Compound, System, Functional, Ru–N(amino) WBI, Ru–O(carboxyl) Wiberg bond index, WBO(Ru–OH), Smallest Wiberg bond order among the Ru–OH2 bonds, Largest Ru–water Wiberg bond order
aqueous [Ru(C2H4NO2)(OH)(H2O)3], "octahedral, singlet, ligand bound by 1 amine N and 1 carboxyl O; ligand, in any protonation state: glycinate", ωB97M-V/SMD//B3LYP-D4 with no outer waters, 0.43, 0.35, 0.45, 0.22, 0.25